According to SevenNet-0 (machine-learned potential), CaCuO₂ (calcium copper oxide) [P4/mmm, No. 123] (+2% uniaxial strain along [100]) has a cell volume per atom of 12 Å3/atom. At the r2SCAN level, InPbI₂Br [Cm, No. 8] shows a cell volume per atom of 42 Å3/atom.